Calculated properties

Ba2Ir3O9 (I23) by AM05 => density of states within about 0.4 eV of the Fermi level 0.549 states/eV per atom